Computed values

[r2SCAN on HSE06 geometries] baddeleyite-type HfO2, Ag substitutional on Hf (AgHf), charge +2, spin 1/2, about C1 symmetry, nucleus: O with 1 Ag at 2.10 Å and 3 Hf at 2.23 to 2.50 Å, 2.56 Å from the atom with the most spin: oxygen-17 quadrupole coupling constant (QCC) = -7.27 MHz, spin density integrated over the atom's Voronoi cell = 0.074 electrons
[r2SCAN on HSE06 geometries] cubic Y2O3, Co substitutional on Y (CoY), charge -2, spin 1, on the Y site with 6 O at a mean 2.28 Å, about C1 symmetry, nucleus: O with 3 Y at 2.16 to 2.23 Å, 2.86 Å from the atom with the most spin: oxygen-17 quadrupole coupling constant (QCC) = -0.75 MHz, spin density integrated over the atom's Voronoi cell = 0.017 electrons
[r2SCAN on HSE06 geometries] antiferrodistortive TiSrO3, Cr substitutional on Ti (CrTi), charge +1, spin 1/2, about C1 symmetry, nucleus: O with 1 Cr at 1.78 Å, 1 Ti at 2.13 Å and 3 Sr at 2.70 to 2.80 Å, 1.78 Å from the atom with the most spin, mean of 2 alike (remark: some of the distortion may be the host's own): oxygen-17 quadrupole coupling constant (QCC) = -3.62 MHz, spin density integrated over the atom's Voronoi cell = 0.056 electrons
[r2SCAN on HSE06 geometries] beta-Ga2O3, Re substitutional on Ga (ReGa), charge +2, spin 1, on the Ga site with 6 O at a mean 2.00 Å, about C1 symmetry, nucleus: O with 2 Ga at 1.87 to 2.01 Å and 1 Re at 1.98 Å, 1.98 Å from the atom with the most spin: oxygen-17 quadrupole coupling constant (QCC) = 4.89 MHz, spin density integrated over the atom's Voronoi cell = 0.139 electrons